| crystal | space group | method | density [g/cm³] | mean distance to the nearest neighbour [Å] | lattice constant a [Å] | lattice constant c [Å] | mean distance from the Bi site to its 6 nearest neighbours [Å] |
|---|---|---|---|---|---|---|---|
| lithium bismuthate (LiBiO$_3$) | R$\bar{3}$c | DFT (PBEsol) | 7.337 | 1.948 | 5.395 | 14.22 | 2.110 |